Relaxed structures from a DFT study of an O vacancy near the interface of Al2O3 on GaN(0001)

They can include metastable forms and reference structures, such as a clean host or a free molecule. Learned potentials proposed many of the starting structures, and made any amorphous part.

A reaction's end (Al52Ga75H6N75O78, charge +2), relaxed in HSE06:
286
Lattice="11.4785 0 0 -0.4415 11.47 0 -0.3313 -0.3754 23.6772" pbc="T T T"
N 7.865 5.504 0.044
N 0.775 10.07 0.029
N 2.518 3.968 0.136
N 6.529 0.188 0.25
N 0.328 1.677 0.219
N 8.745 2.467 0.157
N 10.964 4.779 0.172
N 4.769 6.289 0.211
N 6.947 8.566 0.155
N 3.899 9.379 0.194
N 1.69 7.052 0.275
N 10.037 7.831 0.295
N 9.138 10.883 0.274
Ga 5.157 1.5 0.688
Ga 7.355 3.75 0.693
Ga 2.139 2.183 0.751
Ga 10.479 3.003 0.813
Ga 4.301 4.492 0.769
Ga 1.237 5.237 0.839
Ga 9.576 6.003 0.823
Ga 6.562 6.763 0.788
Ga 3.483 7.578 0.839
Ga 0.339 8.339 0.839
Ga 5.664 9.841 0.842
Ga 2.528 10.625 0.753
Ga 10.946 11.326 0.797
Ga 8.296 0.734 0.869
Ga 8.673 9.083 0.889
N 5.18 1.451 2.674
N 2.107 2.195 2.709
N 7.39 3.735 2.688
N 4.304 4.496 2.732
N 6.535 6.793 2.749
N 2.535 10.624 2.713
N 10.947 11.369 2.743
N 8.286 0.693 2.792
N 10.502 2.972 2.754
N 1.23 5.263 2.774
N 9.611 6.015 2.768
N 3.436 7.569 2.774
N 0.352 8.327 2.773
N 8.719 9.091 2.812
N 5.644 9.86 2.776
Ga 5.636 3.223 3.345
Ga 6.504 0.19 3.373
Ga 3.432 0.934 3.356
Ga 0.347 1.688 3.376
Ga 8.72 2.487 3.379
Ga 2.55 3.976 3.379
Ga 10.942 4.752 3.403
Ga 7.839 5.504 3.374
Ga 4.764 6.279 3.369
Ga 1.673 7.047 3.407
Ga 10.056 7.805 3.395
Ga 6.954 8.572 3.415
Ga 3.866 9.359 3.382
Ga 0.789 10.107 3.403
Ga 9.175 10.881 3.403
N 6.514 0.181 5.325
N 3.426 0.932 5.319
N 0.344 1.688 5.334
N 8.733 2.471 5.338
N 5.641 3.227 5.31
N 2.54 3.983 5.34
N 7.847 5.518 5.328
N 4.758 6.292 5.329
N 10.064 7.807 5.347
N 3.866 9.353 5.336
N 10.941 4.75 5.357
N 1.665 7.041 5.356
N 6.965 8.588 5.36
N 0.784 10.099 5.35
N 9.182 10.877 5.353
Ga 5.19 1.448 5.948
Ga 4.314 4.503 5.933
Ga 11.39 -0.093 5.985
Ga 8.286 0.679 5.956
Ga 2.103 2.2 5.971
Ga 10.503 2.963 5.974
Ga 7.404 3.741 5.956
Ga 1.223 5.262 5.99
Ga 9.61 6.027 5.968
Ga 6.529 6.796 5.956
Ga 3.429 7.565 5.962
Ga 0.345 8.314 5.991
Ga 8.746 9.086 5.973
Ga 5.633 9.869 5.959
Ga 2.544 10.622 5.971
N -0.072 -0.107 7.944
N 8.29 0.666 7.916
N 5.184 1.453 7.906
N 2.097 2.2 7.944
N 10.508 2.952 7.942
N 7.41 3.745 7.916
N 4.311 4.515 7.889
N 9.608 6.026 7.922
N 6.541 6.814 7.909
N 3.421 7.569 7.924
N 8.768 9.081 7.928
N 5.633 9.879 7.916
N 2.538 10.62 7.926
N 1.213 5.259 7.969
N 0.354 8.301 7.952
Ga 6.516 0.194 8.546
Ga 3.428 0.923 8.543
Ga 8.727 2.449 8.524
Ga 5.633 3.241 8.494
Ga 2.563 3.987 8.53
Ga 4.77 6.305 8.493
Ga 6.982 8.616 8.509
Ga 3.868 9.358 8.538
Ga 0.336 1.664 8.585
Ga 10.9 4.752 8.566
Ga 7.851 5.535 8.553
Ga 1.674 7.044 8.597
Ga 10.074 7.786 8.589
Ga 0.794 10.071 8.596
Ga 9.192 10.872 8.55
N 5.625 3.264 10.447
N 4.791 6.327 10.43
N 6.996 8.673 10.45
N 6.488 0.242 10.52
N 3.415 0.923 10.515
N 8.717 2.45 10.476
N 2.591 3.979 10.514
N 10.858 4.744 10.542
N 7.829 5.541 10.531
N 3.864 9.373 10.495
N 9.215 10.881 10.497
N 0.326 1.634 10.595
N 1.7 6.997 10.61
N 10.089 7.756 10.555
N 0.818 10.008 10.567
Ga 7.395 3.735 11.019
Ga 4.363 4.573 11.048
Ga 1.19 5.183 11.047
Ga 5.153 1.52 11.091
Ga 2.105 2.197 11.073
Ga 10.455 2.935 11.087
Ga 6.532 6.879 11.057
Ga 3.491 7.585 11.094
Ga 8.787 9.109 11.076
Ga 5.64 9.912 11.063
Ga 8.296 0.659 11.158
Ga 2.545 10.612 11.169
Ga -0.516 11.256 11.227
Ga 9.547 6.033 11.287
Ga 0.355 8.231 11.289
H 8.364 0.583 12.697
O 6.649 7.389 12.826
O 4.792 2.033 12.94
O 7.307 3.439 12.887
O 0.938 4.835 12.874
O 4.758 4.807 12.934
O 3.913 7.558 12.905
O 9.103 8.989 12.908
O 5.369 9.975 12.916
O 1.931 2.268 12.979
O 10.375 2.946 13.044
O -0.249 10.68 13.024
O 2.585 10.912 13.076
O 9.097 6.181 13.18
O 0.315 7.838 13.212
Al 0.579 3.229 13.709
Al 5.659 3.457 13.692
Al 8.186 7.715 13.675
Al 8.748 3.018 13.839
Al 5.389 8.341 13.801
Al 4.087 6.133 13.911
Al 0.884 6.28 13.915
Al 4.15 10.733 13.939
Al 3.344 2.05 14.023
Al 10.547 9.241 14.081
Al 1.451 -0.187 14.195
O 8.415 1.47 14.691
O 2.508 5.894 14.655
O 0.175 1.113 14.773
O 6.972 8.669 14.855
O 5.274 0.531 15.042
O 3.947 3.398 15.025
O -0.246 5.564 15.044
Al 9.446 5.856 14.965
O 5.202 6.869 15.012
O 4.202 9.341 15.021
O 9.622 7.777 15.139
Al 9.944 0.637 15.163
O 2.799 0.757 15.162
O 9.013 4.097 15.165
O 9.338 10.38 15.153
O 6.433 3.203 15.313
O 0.555 9.921 15.315
O 1.243 3.321 15.397
Al 6.849 1.223 15.578
O 7.669 6.032 15.774
Al 2.546 4.541 15.879
Al 7.906 9.739 15.953
Al 6.547 7.351 16.146
H 2.737 7.792 16.33
Al 7.608 4.314 16.373
Al 4.071 0.705 16.463
Al 0.478 1.889 16.454
O 7.059 11.167 16.52
O 10.19 1.4 16.701
Al -0.087 4.974 16.732
Al 4.195 9.171 16.713
Al 4.979 3.383 16.758
H 2.458 8.178 16.925
Al 0.394 10.201 17.048
O 1.512 5.46 17.12
O 9.934 5.984 17.078
Al 9.565 7.741 17.057
O 7.909 8.377 17.106
O 6.179 1.692 17.179
O 3.723 4.639 17.18
O 3.781 2.125 17.436
O 5.308 8.009 17.353
O 3.871 10.715 17.433
O 1.156 0.505 17.466
O -0.087 3.353 17.531
O 6.209 4.46 17.518
O 10.553 9.128 17.532
O 8.714 3.892 17.776
Al 9.691 2.46 18.009
Al 7.105 0.539 18.08
O 1.506 9.781 18.448
Al 2.709 5.32 18.548
O 8.525 1.249 18.749
Al 9.107 5.403 18.754
O 9.686 7.305 19.106
Al 4.999 7.632 19.094
Al 3.506 2.418 19.208
O 2.136 3.621 19.22
O 4.492 5.973 19.246
O 5.804 10.921 19.197
Al 1.48 -0.106 19.274
Al 5.892 4.723 19.274
O 1.627 6.666 19.342
O 3.682 8.821 19.265
Al 10.121 9.233 19.326
O 10.776 4.986 19.409
O 8.574 10.188 19.424
Al 3.989 10.673 19.355
O 3.196 0.619 19.502
O 10.704 2.087 19.495
Al 0.323 3.485 19.463
O -0.677 10.946 19.458
Al 1.896 8.416 19.637
Al 9.822 0.486 19.723
O 4.988 3.227 19.726
O 7.583 5.253 19.746
Al -0.171 6.672 19.873
O 6.417 8.166 19.919
Al 6.976 9.787 19.882
O 0.11 8.496 20.156
O 1.563 -0.303 21.175
O 0.542 3.632 21.325
O 3.903 10.636 21.256
O 9.294 0.648 21.444
O 6.754 2.104 21.419
O 3.378 2.276 21.435
O 2.054 8.644 21.446
O 5.802 4.848 21.491
O 3.005 5.128 21.51
Al 5.291 2.991 21.618
O 8.988 3.864 21.601
O 10.747 6.294 21.576
Al 3.107 0.461 21.736
Al 7.613 5.159 21.67
O 7.979 6.959 21.733
O 4.789 7.653 21.705
O 9.935 9.247 21.677
O 7.128 9.814 21.65
Al 0.471 9.56 21.774
Al 2.237 3.668 21.934
Al 6.59 8.094 21.894
Al 8.363 2.154 21.958
Al 10.619 4.511 21.991
Al 4.421 5.904 22.022
Al 3.645 9.014 22.029
Al 8.694 10.48 22.135
Al 9.592 7.517 22.152
H 6.254 -0.217 22.91
H -0.023 1.294 22.877
H 1.384 6.671 22.934
N 3.084 0.521 23.665
N 5.246 2.889 23.653
